a 6-atom Ni cluster on a free monolayer of MoS2, with one top S in 16 missing, lowest form found, unreacted with the surface by r²SCAN+rVV10 (remark: this method missed its lab check; each separated part has a vacancy of its own; rests on an intact structure that is metastable against reacting with the surface) -> energy to detach one atom as an isolated adatom -0.44 eV
β-Si3N4(0001) with NH2 and NH coverages of 6.0 and 6.0 nm⁻², etch step (*N)2(*NH)SiBr + HF(g) + H2O(g) → (*N)2(*NH)SiF + HBr(g) + H2O(g) (HF replacing Br, with H2O as the proton's relay), 1.50 nm² cell by r²SCAN+rVV10 (remark: the saddle covers only part of the step) -> Si-F distance at the transition state (a bond that the reaction forms) 2.84 Å, O-H distance at the transition state (a bond that the reaction forms) 1.48 Å, Br-H distance at the transition state (a bond that the reaction forms) 2.10 Å, F-H distance at the transition state (a bond that the reaction breaks) 0.99 Å, O-H distance at the transition state (a bond that the reaction breaks) 1.00 Å, Si-Br distance at the transition state (a bond that the reaction breaks) 4.39 Å
interstitial O in amorphous In-Ga-Zn-O with an In:Ga:Zn atomic ratio of 2:1:2, at a site where it rests at charge 0 as a peroxide ion, with O bonded to Ga at 1.88 Å, Zn at 2.01 Å, and O bonded to In at 2.12 Å, Zn at 2.16 Å, In at 2.50 Å by HSE06 (remark: a learned potential made the glass; not checked against measurements, and a related check on crystals missed; the RPA puts such levels lower in energy; one site in one model) -> transition level below conduction band (0/-2) 0.82 eV
layered hexagonal (held flat) GaN with In on 4.17% of the cation sites, stress-free, one quasi-random Ga46In2N48 cell by r²SCAN+rVV10 (remark: not checked against measurements) -> energy relative to the wurtzite phase 483.2 meV per formula unit
a-WO3 (4.1 OH/nm², model of W native oxide) vs. a-SiO2 (4.1 OH/nm²), initial uptake of bis(acetylacetonato)dicarbonylruthenium with no inhibitor, precursor at 10 Pa by transition-state theory on HSE06-D3(BJ)//r²SCAN+rVV10 (no better than guessing on published processes) (remark: r2SCAN+rVV10 missed its lab check on sticking probabilities; first steps on ideal surfaces, not a film's selectivity; one patch of a glass that a learned potential made; the slab has a lower form; this approach missed its lab check on selectivity; uptake on SiO2 is rough; uptake on oxidised W may be too high) -> log10 of the uptake rate on oxidised W over that on SiO2 (250 °C) 8.6, log10 of the uptake rate on oxidised W over that on SiO2 (350 °C) 6.5
α-cristobalite SiO2 (101) with silanol number αOH = 4.9 nm⁻² (single silanols), surface O atom (bonded to H and Si, and to W of the adsorbate; donating an H bond to O; 0.3 Å below the adsorbate-free surface's top heavy atom) beside the adsorbed product of the step O-WF5* + Si2H6 → O-WHF4* + SiH2(SiH3)F (earlier: WF6 binds at O-H and loses F as HF), coverage 0.61 per nm² by r²SCAN on r²SCAN+rVV10 geometries (remark: the product may have lower forms) -> Bader charge of O (ground state) -1.48 e, Bader charge of O (with the core hole, counting its charge) -1.04 e
the aqueous cleavage of the Si-N bond of SiH3-NHSiH3 (a cluster model of hydrogen-rich nitride or polysilazane) by H3PO4, 3 further explicit waters, etchant at 1 mol/L, direct path with no adduct by ωB97M-V/SMD//B3LYP-D4 (remark: this method missed its lab check) -> Gibbs energy of the reactant complex relative to the separated reactants (25 °C) 32.5 kJ/mol, Gibbs energy of the transition state relative to the separated reactants (Si-O forms and Si-N breaks, 25 °C) 55.2 kJ/mol, Gibbs energy of the product complex relative to the separated reactants (25 °C) -24.6 kJ/mol
zinc-blende GaAs in F-43m, N on As's site next to a vacancy of Ga, charge -1, spin 1, about Cs symmetry, nucleus: As with 4 Ga at 2.45 to 2.49 Å, 4.09 Å from the atom with the most spin, mean of 2 alike by HSE06 (remark: the isotropic part lacks core polarization; in a test radical the isotropic part was over 25% off the all-electron value) -> isotropic ⁷⁵As hyperfine coupling a 15.5 MHz, axial ⁷⁵As hyperfine coupling b (A∥ = a + 2b) 7.87 MHz
reaction cyclo[C(CH2CH3)CH2CH2CHCH]* → EtCpH* + H* on Rh(211), EtCpH: 1-ethylcyclopentadiene by rev-vdW-DF2 (remark: this method missed its lab check) -> activation barrier from the adsorbed reactant 0.18 eV
α-Al2O3 in R-3c, Mg on Al's site, charge +1, spin 1, about C1 symmetry, nucleus: Mg with 6 O at 1.94 to 2.36 Å, part of the defect, 2.36 Å from the atom with the most spin by PBEsol on HSE06 geometries (remark: the isotropic part lacks core polarization) -> isotropic ²⁵Mg hyperfine coupling a 0.63 MHz, axial ²⁵Mg hyperfine coupling b (A∥ = a + 2b) -0.27 MHz
H-transfer step from adsorbed CH2C to the Co(0001) surface, CH2C* → CHC* + H* by r²SCAN+rVV10//rev-vdW-DF2 (remark: the same calculation in rev-vdW-DF2 missed its lab check) -> activation barrier from the adsorbed reactant 0.54 eV
Cu3Au-type HfIr3 by RPBE + Boltzmann transport (remark: the same calculation in r2SCAN missed its lab check) -> phonon-limited resistivity at 295 K 12.5 μΩ cm, phonon-limited resistivity at 373 K 15.7 μΩ cm, phonon-limited resistivity at 673 K 28.1 μΩ cm